Simulation summary

crystal & symmetry & functional & result \\
\hline
triclinic C$_{18}$H$_{34}$Ge$_4$S$_2$ & No. 2 & r2SCAN+rVV10 shifted to the HSE06 gap & refractive index at 589 nm (at 39° from b) 1.66; refractive index at 589 nm (at 40° from a) 1.81; refractive index at 589 nm (at 44° from c) 2.03 \\
ZnBe2F6 & C2/c & r2SCAN & mean Bader charge (Zn) 1.54 e; mean Bader charge (Be) 1.79 e; mean Bader charge (F) -0.85 e \\